First-principles data

Compound  Space group  System  Functional  Remark  Result  measured
PRbS$_2$Sc$_2$  P$\bar{3}$m1  -  r²SCAN+rVV10  -  computed VBM–CBM gap 0.65 eV  -
barium cobalt nitride (BaCo$_3$N$_2$)  P$\bar{3}$m1  -  PBEsol  the magnetic order is undecided  max. atomic moment 0.82 Bohr magnetons; J$_s$ 0.00 T; Fermi-level spin polarization magnitude 0.00 %; energy change from FM to the most stable non-FM ordering -1 meV per magnetic atom  -
MgB12H9  P1  (010) surface  r2SCAN  may be polar  surface energy γ 0.62 J/m2  -
copper zinc vanadium oxide (CuZnV$_2$O$_6$)  Cc  -  r²SCAN+U  the magnetic order is undecided  max. atomic moment 1.51 Bohr magnetons; J$_s$ 0.10 T; energy change from FM to the most stable non-FM ordering 0.0 meV per magnetic atom  -
zinc-blende AlP  F$\bar{4}$3m  -  AFQMC on cohesion (with the RPA's size correction)  -  AFQMC cohesive energy 4.32 eV per atom; correlation fraction of the cohesive energy (E$_{coh}$^corr/E$_{coh}$) 38 %  cohesive energy 4.21 eV per atom (zincblende)
InSbSiSn  P4/nmm  -  r²SCAN+rVV10  -  formation energy from the elements 0.23 eV per atom  -
nickel copper phosphide (NiCu$_4$P$_2$)  Ibam  -  r²SCAN+rVV10  -  average volume per atom 11.8 Å^3/atom  -
Ti$_5$Mn$_4$Al intermetallic  P4/m  -  r2SCAN  -  incompressibility 68 GPa  -
lithium mercury sulfide (Li$_{10}$Hg$_2$S$_7$)  Fmm2  -  HSEsol  -  magnetic moment per atom 0.00 μB/atom  -
Ti$_7$Mn$_8$Ga intermetallic  Pm$\bar{3}$m  -  PBEsol  -  modulus of rigidity 74 GPa; Young's modulus E 194 GPa  -
Ca$_3$Ni$_4$ intermetallic  P$\bar{6}$m2  -  a search for other structures (r²SCAN, from learned potentials' guesses)  -  energy above this phase of the most stable alternative polymorph from a structure search -46 meV/atom  -
antifluorite CMg$_2$  -  -  r2SCAN  -  magnetic moment per atom 0.00 μB/atom  -
lithium technetium oxide (LiTcO$_4$)  P2$_1$/c  -  HSE06  -  computed minimum direct energy gap 4.68 eV  -
scandium silicide (Sc$_6$Si)  Pbcm  -  r2SCAN  -  formation energy from the elements -0.21 eV per atom  -
manganese indium fluoride (Mn$_3$In$_3$F$_{11}$)  P1  -  r²SCAN+U  -  formation energy from the elements -2.63 eV per atom  -
scandium aluminum zirconium selenide (ScAlZrSe$_5$)  C2/m  -  r²SCAN+rVV10  -  average volume per atom 25.4 Å^3/atom  -